Computed values

crystal	system	functional	remark	result
OH-terminated α-cristobalite SiO2(101), 4.9 single SiOH/nm²	reaction O-Fe(C5H5)* + N2H4 → O-Fe(NHNH2)* + CpH (co-reactant's ligand exchange; following O-H* + FeCp2 → O-Fe(C5H5)* + CpH; the grafted Fe is bonded to one O and one OH of the surface), 1.63 nm² surface cell	ωB97M-V//r2SCAN+rVV10	r2SCAN+rVV10 missed its lab check on barriers; a lower path may exist	surface reaction barrier from the adsorbed reactant, E_act 1.72 eV; E_TS relative to separated reactants 0.70 eV; energy barrier of the reverse surface reaction, from adsorbed products 0.46 eV; overall energy barrier including desorption (largest rise from any state to a later one) 1.79 eV
Si(100)-(2×1) surface with every surface dimer terminated by one H per atom	etch step (*Si)2SiI2 + I(g) → (*Si)SiI3 + *Si• (I• breaking the Si-Si back bond; once the site has reacted with 1 HI), 1.18 nm² surface cell	rev-vdW-DF2//r2SCAN+rVV10	r2SCAN+rVV10 missed its lab check on barriers; a barrierless path may exist; a structure isn't fully relaxed; its electronic state is in doubt; semilocal DFT tends to lower or remove radicals' barriers	forward activation barrier starting from the adsorbed reactant 0.06 eV; backward reaction barrier 0.20 eV
β-Si3N4(0001) with 6.0 OH and 6.0 NH per nm²	reaction O-H* + ZnEt2 → O-ZnEt* + C2H6 (first ligand exchange), 1.50 nm² cell	RPBE//r2SCAN+rVV10	r2SCAN+rVV10 missed its lab check on barriers	surface reaction barrier from the adsorbed reactant, E_act 0.57 eV; E_TS relative to separated reactants 1.07 eV; energy barrier of the reverse surface reaction, from adsorbed products 1.89 eV; overall energy barrier including desorption (largest rise from any state to a later one) 1.07 eV
(100) germanium with a 2×1 dimer reconstruction and every dimer atom singly H-terminated	etch step (*Ge)2(*GeH)GeBr + HF(g) → (*Ge)2GeBrF + *GeH2 (HF breaking the Ge-Ge dimer bond), 1.28 nm² surface cell	RPBE//r2SCAN+rVV10	r2SCAN+rVV10 missed its lab check on barriers	E(TS) − E(adsorbed reactants) 1.66 eV; TS energy relative to isolated reactants 1.57 eV; ΔE‡_rev 1.41 eV